Calculated properties

non-crystalline 32.8La₂O₃·31.1Al₂O₃·36.1GeO₂
functional: r2SCAN meta-GGA
remark: a learned potential made the glass
DC dielectric constant: 12.976

non-crystalline Ge₂₈As₃₁Te₁₆Se₂₅
functional: r²SCAN+rVV10
remark: a learned potential made the glass
density ρ: 4.83 g/cm3